PBEsol predicts that LaRhGe (space group I41md, no. 109) (remark: doubtful) has a room-temperature resistivity of 226.2 μΩ·cm.
PBEsol predicts that Ba2SrAg (space group P4mm) (on the lattice of Ba2SrZn) has a room-temperature resistivity of 61.0 μΩ·cm.
r²SCAN gives Sc2Sb (space group P4/nmm, no. 129) a room-temperature resistivity of 46.7 μΩ·cm.
r²SCAN gives LaRu2GeSi (space group I4mm, no. 107) a room-temperature resistivity of 18.2 μΩ·cm.
PBEsol predicts that Ru3Ni3Ge2Si (space group P-62m) (remark: doubtful) has a room-temperature resistivity of 80.0 μΩ·cm.
PBEsol gives ordered Hf0.25Ti0.5Zr0.25N (space group P3m1, no. 156) a room-temperature resistivity of 19.0 μΩ·cm.
PBEsol predicts that TiNbMoSi (space group P4mm, no. 99) has a room-temperature resistivity of 32.6 μΩ·cm.
r²SCAN gives La2PTe (space group R-3m) a room-temperature resistivity of 31.5 μΩ·cm.
PBEsol predicts that CaAuCuSi2 (space group I-4m2, no. 119) (with the lattice vectors of CaNiCuSi2) has a room-temperature resistivity of 8.2 μΩ·cm.
PBEsol gives YCd2 (space group P6/mmm, no. 191) a room-temperature resistivity of 25.6 μΩ·cm.
PBEsol gives TiNbPt6 (space group P4/mmm) a room-temperature resistivity of 46.4 μΩ·cm.
r²SCAN predicts that Ti4GeSiC2 (space group P-6m2) has a room-temperature resistivity of 21.2 μΩ·cm.
PBEsol gives PtNiCuAl3 (space group P3m1, no. 156) (uniaxially strained by -1.2% along [1-100]) a room-temperature resistivity of 10.1 μΩ·cm.
r²SCAN gives IrPtCu2 (space group P4mm) (on the lattice of IrNiCu2) a room-temperature resistivity of 9.9 μΩ·cm.
r²SCAN gives rock-salt hafnium nitride a room-temperature resistivity of 15.6 μΩ·cm. When it is measured, the resistivity is 33 μΩ cm (cubic, 298 K).
r²SCAN predicts that HfTaNbAu (space group F-43m, no. 216) has a room-temperature resistivity of 32.7 μΩ·cm.
PBEsol gives TiRh2Al (space group I4/mmm) a room-temperature resistivity of 28.2 μΩ·cm.
PBEsol gives TiCu3 (space group P63/mmc) (on the lattice of TiRh3) a room-temperature resistivity of 56.4 μΩ·cm.
PBEsol gives ordered W0.5Mo0.5Rh (space group Cmmm, no. 65) a room-temperature resistivity of 6.8 μΩ·cm.
PBEsol gives Pt5AgSi (space group P4/mmm, no. 123) a room-temperature resistivity of 12.8 μΩ·cm.
PBEsol predicts that alpha-ThSi2-type lanthanum digermanide has a room-temperature resistivity of 36.2 μΩ·cm. Experimentally, LaGe2 (phase not stated) has a resistivity of 87 μΩ cm (298 K).
r²SCAN gives NbRuMo4 (space group P3m1, no. 156) a room-temperature resistivity of 34.6 μΩ·cm.
r²SCAN predicts that WPt2Ni (space group I4/mmm, no. 139) has a room-temperature resistivity of 22.0 μΩ·cm.
r²SCAN gives ZrRhAuZn (space group I-4m2, no. 119) (remark: doubtful) a room-temperature resistivity of 39.9 μΩ·cm.